Simulation summary

[DFT-PBEsol] cubic TaNbRe2 (Fm-3m, no. 225), (331) surface: E_vac − E_F = 4.37 eV
[mBJ] CdTe: computed E_g^dir − E_g (mBJ) = 0.00 eV